We ran r2SCAN+rVV10 on a 6-atom Nb cluster on graphene (lowest heaped or upright form) and found that its shortest intracluster Nb–Nb distance is 2.27 Å, its shortest bond length to surface C is 2.35 Å, its net Bader charge of the cluster is 1.97 e, its Σm_Hirshfeld over the cluster atoms (spin only) is 0.4 Bohr magnetons and its E_adh, frozen free-cluster reference (positive = bound) is 4.70 eV.

When an O atom (neighbours Ga at 1.84 Å (which has 5 O), Ga at 1.89 Å (5 O), Ga at 2.01 Å (6 O)) in a-In–Ga–Zn–O with cation ratio In:Ga:Zn = 1:4:1 (defect-free, melt-quenched sample 3, broadened by 1 eV, energy scale aligned to the experimental peak of ZnO) is calculated with r2SCAN with half a core hole (remark: not checked against measurements; a learned potential made the glass), the O K-edge XAS peak cross-section (1st of 3 peaks) is 1.00 Mb, the absolute height of the 2nd of 3 peaks in the oxygen K-edge absorption spectrum is 1.03 Mb and the O K-edge XAS peak height (absolute cross section, 3rd of 3 peaks) is 1.09 Mb.

We ran rev-vdW-DF2 with spin-orbit coupling on a 6-layer stack of WS2 in AbA CaC AbA CaC AbA BcB stacking (sites lettered from the bottom, anions in capitals) (remark: not checked against measurements) and found that its mean on-site electrostatic potential of layer 2 with respect to that of layer 1 (layers labeled from the bottom) is 67.9 mV, its mean on-site electrostatic potential of layer 3 with respect to that of layer 2 (layers labeled from the bottom) is -59.1 mV, its mean on-site electrostatic potential of layer 4 with respect to that of layer 3 (layers labeled from the bottom) is 59.2 mV, its mean on-site electrostatic potential of layer 5 with respect to that of layer 4 (layers labeled from the bottom) is -60.2 mV and its mean on-site electrostatic potential of layer 6 with respect to that of layer 5 (layers labeled from the bottom) is -68.5 mV.

We ran r2SCAN+rVV10 on polar orthorhombic (Pca21) HfO2 with Y on 6.25% of the cation sites and compensating vacancies on 1.56% of the O sites ((111) film at -3% biaxial strain, one quasi-random Hf30Y2O63 cell, lowest unconstrained path found for polarization reversal in 32 formula units) (remark: not checked against measurements; the path passes a structure below both polar states; the saddle is unconfirmed) and found that its ferroelectric switching energy barrier is 26.6 meV per formula unit.

When a Si dangling bond (backed by two N and one O) with As in place of the Si (charge 0; 0.4 Å into the amorphous Si3N4 from the interface; nearest its centre are As at 0.0 Å, O at 1.8 Å and N at 1.8 Å) in a stack of SiO2 on Si3N4 is calculated with PBEsol on HSE06 geometries (remark: atoms' shifts narrowly missed their lab check; one small model of the interface), the defect-induced chemical shift of the oxygen 1s binding energy (initial state, one atom, lower-valued of 2 environments at 3.0 Å from the defect centre) is -0.01 eV, the defect-induced O 1s core-level binding energy shift (initial-state approximation, single atom at 3.0 Å from the defect centre, higher-valued of 2 groups there) is 0.14 eV, the defect-induced initial-state O 1s binding-energy shift averaged over 2 atoms 3.3 Å from the defect center is 0.05 eV, the initial-state shift in the 1s binding energy of one nitrogen atom caused by the defect centered 3.3 Å away is -0.06 eV, the initial-state shift in the 2p binding energy of one silicon atom caused by the defect centered 3.3 Å away is 0.04 eV and the initial-state shift in the 2p binding energy of one silicon atom caused by the defect centered 3.6 Å away is 0.08 eV.

When the band of the torsion of OH bonded to Si (one mode per cell) at the reacting site before the step O-Mo(NMe2)3* → O-MoH(NMe2)2* + MeN=CH2 (earlier: Mo(NMe2)4 binds at O-H and loses NMe2 as HNMe2) on SiO2(101) (α-cristobalite, 4.9 single silanols/nm²) (in-plane cell area of 1.6 nm²) is calculated with r2SCAN+rVV10 (remark: such values missed their lab check in r2SCAN+rVV10), the wave number (harmonic) is 864 cm⁻¹ and the harmonic wavenumber after deuteration (H → D) is 629 cm⁻¹.

When aqueous [Ti(H2PO4)(H3PO4)(OH)(H2O)3]²⁺ (octahedral, singlet, ligand bound by 2 phosphoryl O, protonated at phosphoryl O ×5; ligand, in any protonation state: phosphate) is calculated with B3LYP-D4/C-PCM with no outer waters, the length of the O–H bond to the most positive H atom is 0.976 Å, the vibrational zero-point energy is 464.5 kJ mol⁻¹ and the Ti coordination number is 6.

When a Zn atom (neighbours O at 1.97, 1.98, 2.03 and 2.04 Å; nearest metal Zn at 3.03 Å) in amorphous indium zinc oxide with an atomic In:Zn ratio of 2:1 (defect-free, melt-quenched sample 7) is calculated with r2SCAN ΔSCF (remark: not checked against measurements; a learned potential made the glass), the XPS chemical shift ΔEb of the Zn 2p level relative to its mean in the defect-free film is -0.03 eV.